DFT results

With RPBE on r2SCAN geometries, we obtain for dissolved Al in MoN [Pnma] (rich limits set by the pure elements or spontaneous vacancies, ignoring other compounds) (remark: the same calculation in r2SCAN missed its lab check; the perfect host can distort, which makes this less sure; this route is in doubt) an activation energy for Mo-vacancy-mediated diffusion at equilibrium under Mo-rich conditions, referenced to the most stable site of 2.82 eV and an equilibrium activation energy for diffusion by the Mo vacancy mechanism, relative to its most stable site (N-rich limit) of 2.38 eV.